Calculated properties

Task: estimate the r²SCAN+rVV10//rev-vdW-DF2 result for the reaction Ru(CH2CHCHCH2)(PhEt)* + O* → Ru(PhEt)* + CH2CHCHCH2O* on Ru(0001) precovered with 5.0 O per nm² (1.59 nm² cell, PhEt: ethylbenzene) (remark: the same calculation in rev-vdW-DF2 missed its lab check on clean surfaces' barriers; the barrier may be far too high, as the path may not begin at the reactant's lowest pose; the clean surface was searched harder than the layer; only an estimate, as no saddle converged; the clean surface's cell may differ in width; the clean surface's value is doubtful; it binds differently on the clean surface).
Answer: ETS(covered) − ETS(clean), both relative to the gas phase 1.54 eV